DFT results

| Crystal | Symmetry | System | Functional | Remark | Result |
|---|---|---|---|---|---|
| clean Si0.5Ge0.5(001)-2×1, strained to the lattice of Si (−2.0%) | - | reaction Sn (adatom) + Si (top layer) → Sn (top layer) + Si (adatom) (an adatom's exchange into the top layer), 2.36 nm² cell | transition-state theory on HSE06-D3(BJ)//r2SCAN+rVV10 | not checked against measurements; a structure isn't fully relaxed; one random arrangement of the alloy | log10 of the rate constant in s⁻¹ at 400 °C -1.0; log10 of the rate constant in s⁻¹ at 600 °C 2.2; log10 of the rate constant in s⁻¹ at 800 °C 4.1; log10 of the rate constant in s⁻¹ at 1000 °C 5.5 |
| Zn replacing Al near the interface of an amorphous Al₂O₃ layer on amorphous InGaZnO₄ | - | 1.3 Å into the amorphous Al2O3 from interface 2, at a site bonded to 4 O, Fermi level at the VBM of amorphous InGaZnO4, against hcp Zn and fcc Al | HSE06 hybrid DFT | one site in one model; a hybrid's energy for a metal is a doubtful reference; not checked against measurements | E_f (q = 0) 6.24 eV; E_f (q = -1) 7.22 eV |
| TaB2 | P6/mmm | Re migration by the interstitial mechanism | PBEsol on r2SCAN geometries | not checked against measurements | activation energy for migration within the (001) plane 3.45 eV; upper-bound activation energy for migration in three dimensions 4.20 eV; formation energy of the highest transition state for Re migration, referenced to bulk Re 12.08 eV; energy of the true interstitial relative to the lowest-energy configuration, in which it occupies a host site 2.40 eV; activation energy for migration as a true interstitial, with no stop on a host atom's site 1.38 eV |
| an extra O atom in amorphous W39Si23N38 | - | mean over cells, without zero-point energy | RPBE on rescaled r2SCAN geometries | not checked against measurements; a cell of the glass isn't fully settled; the settled glass's own saddles weren't calculated, which makes the barrier unsure; a lower path may have been missed; for H in metallic glasses such barriers are mostly above the measured ones; a learned potential made the glass | overall activation barrier per atom for permeation from triplet O₂ in the gas phase -0.06 eV |
| β-phase Si₃N₄ (0001) surface with areal densities of 6.0 NH₂/nm² and 6.0 NH/nm² | - | band of the antisymmetric N-H stretch of NH2 bonded to Hf (the higher in wavenumber of 2 such; one mode per cell) at the reacting site after the step N-HfCl2(NH2)* + NH3 → N-HfCl(NH2)2* + HCl (earlier: HfCl4 binds at N-H and loses Cl as HCl, then NH3 replaces the grafted group's Cl with NH2, releasing HCl), 1.5 nm² supercell | DFT (PBEsol) | not checked against measurements; the product may have lower forms; rough, from few k-points | integrated IR absorption intensity per cell, summed over both in-plane polarisations 1.0 km/mol |
| N vacancy close to the Si(001)/Si₂N₂O interface | - | at a depth of 0.2 Å in the Si from interface 1 | TASK | one site in one model; the same calculation in HSE06 missed its lab check | ε(0/-1) − E_VBM, Si 0.51 eV |
| the reaction Al(CH3CH(CH2)CH3)3F* → Al(CH3CH(CH2)CH3)2F* + CH3CH(CH2)CH3* on Al/Ru-terminated RuAl(110) | - | - | harmonic transition-state theory on RPBE//rev-vdW-DF2 | - | log10(kf/s⁻¹) at 200 °C 9.8; log10(kf/s⁻¹) at 300 °C 10.5; log10(kf/s⁻¹) at 400 °C 11.0; log₁₀(k_−1/s⁻¹), reverse step, per site with θ = 1 for each reacting adsorbate, T = 300 °C 0.8 |
| amorphous In-Ga-Zn oxide (In:Ga:Zn = 2:1:3) | - | Zn atom (bonded to 4 O; 3.77 Å from the defect) at an O vacancy (charge +2; the missing O was bonded to 2 In and 2 Zn; nearest metals In at 2.3 Å, In at 2.6 Å, Zn at 2.7 Å, Zn at 3.0 Å and Zn at 3.1 Å) | LAK on r2SCAN geometries | such values missed their lab check; a learned potential made the glass | ⁶⁷Zn quadrupole coupling constant (C_Q) -15.0 MHz |
| bixbyite Y₂O₃ | - | Zr at the Y position, 6-fold O-coordinated Y site, mean distance 2.28 Å, total magnetic moment 0 μB for q = +1 and 1 μB for q = 0, metastable configuration for q = +1 | DD-r2SCAN + one-dimensional multiphonon theory with HSE06 coupling | from an extrapolated curve; near or past the s-wave limit, so it only shows fast capture; such values missed their lab check badly, and real capture can be far faster | electron capture cross section by direct multiphonon emission at room temperature for the defect in charge state +1 4.4e-13 cm² |
| MoC | P6̄m2 | tungsten impurity atoms dissolved, rich limits from the elemental reference phases or the onset of spontaneous vacancy formation, neglecting secondary compound phases | PBEsol on r2SCAN geometries | the same calculation in r2SCAN missed its lab check | activation energy for Mo-vacancy-mediated diffusion at equilibrium under Mo-rich conditions, referenced to the most stable site 9.79 eV; C-rich equilibrium activation enthalpy of diffusion via V_Mo, with its most stable site as the zero of energy 9.34 eV |
| Ru(hfac)2(CO)2 adsorbed on Ru(0001) precovered with 5.0 H per nm² | - | 1.59 nm² cell, hfac: hexafluoroacetylacetonate | rev-vdW-DF2 | the search may have missed a lower arrangement of the layer | longest C-F bond length in the adsorbate 1.39 Å |
| W-site-doped 2H-WSe₂ (P63/mmc) with an atomic ratio Hf/(W + Hf) of 4.17% (6.7×10²⁰ cm⁻³) | - | bulk layered compound, periodic impurities in the neutral charge state, lattice vectors from r2SCAN+rVV10 before doping, SOC off | LAK on r2SCAN+rVV10 geometries | the same calculation in HSE06 missed its lab check | computed energy gap change due to doping, between the band edges of host character -0.092 eV |
| capacitor at V = 0 (film: wurtzite Ga₀.₆₇Sc₀.₃₃N (0001), both electrodes: ZrN (111) with Zr termination) | - | single-domain film of 8 cation layers, zigzag-chain ordering of the minority cation, NaCl-type ZrN coherently strained to the film | r2SCAN+rVV10 | this method missed its lab check; an interface reacted; carriers spilled into the film in r2SCAN+rVV10, so barriers and fields reflect a pinned band edge, not the interface; includes any change in the interface's bonding | Φn(P away from electrode) − Φn(P toward electrode) -1.39 eV; effective screening length -0.049 Å |
| α-cristobalite SiO2(101) with 4.9 NH2 per nm² | - | etch step (*O)3Si(OH) + H2O(g) → (*O)2Si(OH)2 + *OH (H2O breaking the Si-O back bond), 1.63 nm² cell | rev-vdW-DF2//r2SCAN+rVV10 | not checked against measurements; the surface is metastable, as it has a lower form | initial-state adsorption energy Ead (negative for binding) -0.51 eV; E(product) − E(separated reactants) -0.05 eV |
| amorphous InGaZnO4 with 6.9 OH per nm² | - | band of the torsion of OH bonded to Ga (one mode per cell) at the reacting site before the step O-H* + MoO2Cl2 → O-MoO2Cl* + HCl, 1.2 nm² cell | DFT (PBEsol) | not checked against measurements; one small patch, and a learned potential made the glass; rough, from few k-points | integrated IR absorption intensity per cell, summed over both in-plane polarisations 130 km/mol |
| a-InGaO (In:Ga = 1:5) | - | O atom (bonded to 1 In and 2 Ga at 1.84 to 2.20 Å), quenched structure 5, no defects | HSE06 on r2SCAN geometries | such values missed their lab check; a learned potential made the glass | ¹⁷O C_Q 6.52 MHz |
| 3C-SiC(001)-2×1, otherwise covered with H | - | reaction NH2* → NH2(g) (desorption of a radical) at a surface Si atom, H adsorbed on a neighbouring Si atom, 1.52 nm² slab cell | r2SCAN+rVV10 | - | pre-cleavage Si-N bond length 1.71 Å |
| diamond (C) | - | Rh substitutional, charge 0, spin 1/2, about C3v symmetry, nucleus: C with 4 C at 1.52 to 1.54 Å, 3.65 Å from the atom with the most spin, mean of 3 alike | r2SCAN on HSE06 geometries | in a test radical the isotropic part was over 25% off the all-electron value | isotropic HFCC for ¹³C 9.20 MHz; dipolar part of the ¹³C hyperfine interaction, (A∥ − A_iso)/2 1.21 MHz |
| an extra Zr atom in amorphous Ru46W28N26 | - | relaxed from the largest voids, mean over sites | RPBE on r2SCAN geometries | the same calculation in r2SCAN missed its lab check; a learned potential made the glass; other atoms move most in some hops; single hops understate the barrier to diffusion | smallest single-jump activation barrier 1.34 eV; saddle-point energy of the lowest-barrier hop relative to bulk Zr -0.44 eV |
| N₂ on θ-CuAl₂(101), Al/Cu termination | - | - | r2SCAN+rVV10//rev-vdW-DF2 | the same calculation in rev-vdW-DF2 missed its lab check | Ead (negative = bound) -0.08 eV; energy of formation from NH₃(g) and H₂(g) 1.90 eV |
| IrSi | Pnma | Cr at the Ir position | PBEsol on r2SCAN geometries | not checked against measurements | defect formation energy of dissolved Cr, chemical potentials fixed by bulk Cr and bulk Ir 1.12 eV |
| reaction Ir(EtCp)(chd)* → Ir(cyclo[C(CHCH3)CHCHCHCH])(chd)* + H* on Ir(211) precovered with 7.7 CO per nm² | - | 1.82 nm² cell, chd: 1,3-cyclohexadiene | optB88-vdW//rev-vdW-DF2 | the same calculation in rev-vdW-DF2 missed its lab check on clean surfaces' barriers; an adsorbate's ring lies on the surface, and has nearly left its metal; the barrier may be far too high, as the path may not begin at the reactant's lowest pose | forward barrier Ea,fwd, referenced to the adsorbed reactant 1.63 eV |
| amorphous In-Ga-Zn-O (In:Ga:Zn = 1:4:1) | - | O atom (bonded to 2 In and 1 Ga at 1.89 to 2.16 Å), quenched structure 4, no defects | r2SCAN meta-GGA | such values missed their lab check; a learned potential made the glass | ¹⁷O C_Q 5.09 MHz; electric-field-gradient (EFG) asymmetry η 0.70 |
| elementary step CHCCHCC* → CCCHCC* + H* over Al/Co-terminated CoAl(110) with 14.3 Al adatoms per nm² | - | 0.91 nm² surface supercell | rev-vdW-DF2 | not checked against measurements; the surface itself rearranges | reaction energy E_rxn, non-interacting separate adsorbates 0.25 eV |